Al2Se2Te (I41md), S substituting for Te, 1 of 8 replaced
functional: r2SCAN
calculated largest energy gap near the Fermi level: 2.893 eV
calculated E_gap (HOMO-LUMO): 2.893 eV

ordered Mg1.5Zn0.5SnO4 (Imm2), neutral native Sn interstitial, 28 atoms per supercell
functional: HSE06
calculated largest energy gap near the Fermi level: 1.720 eV
calculated E_gap (HOMO-LUMO): 1.720 eV